clean copper (111) surface, WCl5 adsorbed, 0.88 nm² periodic slab model
functional: r²SCAN+rVV10
nearest-neighbor distance from the molecule's W to surface Cu: 2.53 Å
nearest-neighbor distance from the molecule's Cl to surface Cu: 2.35 Å
max. Δd/d_0 of the molecule's W-Cl bonds on adsorption: 13 %
total Bader charge of the adsorbed molecule: -1.04 e